First-principles data

Crystal  Symmetry  Case  Method  Density of states within about 0.4 eV of the Fermi energy [states/eV per atom]
Mg<sub>2</sub>RhIn<sub>3</sub>  Pmma  neutral Mg<sub>Rh</sub> center, 24 atoms per supercell  PBEsol  0.317
Pd<sub>5</sub>Au<sub>2</sub>Te  C2/m  Ag<sub>Pd</sub> center (next to 8 Pd and 4 Te), on 1 of 20 sublattice sites  HSE06  0.405
Au<sub>10</sub>Zn<sub>2</sub>Bi  P-1  neutral C<sub>i</sub> center, 26 atoms per supercell  v2-sregTM  0.310
LaPd<sub>4</sub>Ga  Cmmm  Zn<sub>Ga</sub> center, on 1 of 6 sublattice sites  r²SCAN+SOC  0.325